First-principles data

crystal; space group; case; functional; density of electronic states g(E) within roughly 0.4 eV on either side of the Fermi level [states/eV per atom]
Y₁₀Ge₃Si₃; P-62m; point defect Yᵢ⁰, 32 atoms per supercell; DFT-PBE; 0.782